DFT results

DFT-r2SCAN gives a Ga atom (bonded to 4 O and 1 H; to 4 O without the defect; 1.76 Å from the defect) at an O vacancy with one H 2.8 Å away (charge -1; as H on metal; the missing O was bonded to 2 Ga and 1 Zn; the metals nearest to the vacant site are Ga at 1.5 Å, Ga at 1.5 Å, Zn at 2.6 Å, Ga at 3.5 Å and Zn at 3.5 Å) in amorphous gallium-zinc oxide (2:1 Ga:Zn) (remark: such values missed their lab check; a learned potential made the glass; metals trap two of the electrons) a ⁷¹Ga quadrupolar coupling constant C_Q of 17.1 MHz and an asymmetry parameter of the nuclear quadrupole interaction of 0.30. LAK on r2SCAN geometries gives an O atom (bonded to 1 In and 3 Zn; 3.82 Å from the defect) at interstitial H (charge -1; as H on metal; nearest metals Zn at 1.8 Å, In at 2.0 Å, Zn at 2.8 Å, Zn at 3.0 Å and In at 3.0 Å) in amorphous indium-zinc oxide (1:2 In:Zn) (remark: such values missed their lab check; a learned potential made the glass; usually not the lowest form at this charge) a ¹⁷O QCC (C_Q) of 2.78 MHz.